DFT results

At the HSE06 (partly with r2SCAN force constants) + T-matrix and Boltzmann transport level, F$_{i}$ in 3C-SiC (F-43m) (1×10²⁰ cm⁻³ of defects in the +1 charge state, neglecting phonon-carrier scattering) (remark: the same calculation in r2SCAN missed its lab check on dopants that give free carriers; the defect's scattering is probably a little low; may not be converged in the phonon mesh; from a small supercell, whose images affect the defect strongly; rough, as an atom is too loosely held to be harmonic) shows a κ$_{lat}$(200 K) of 470 W/(m·K), a κ$_{lat}$(400 K) of 238 W/(m·K) and a κ$_{lat}$(600 K) of 162 W/(m·K).